Crystal  Symmetry  Theory  Co²⁺ ⁴A_2 → ⁴T_1(F) transition energy [eV]  d–d excitation energy to the ⁴T_1(P) state of Co(II) [eV]
ordered Mg0.75Zn0.25Te  No. 215  NEVPT2  0.664  2.25
ordered Cd0.75Zn0.25S  No. 215  NEVPT2  0.72  2.27
InMg2CuS4  No. 121  NEVPT2  0.823  2.35
ordered Cd0.8Zn0.2Se  No. 160  NEVPT2  0.628  2.24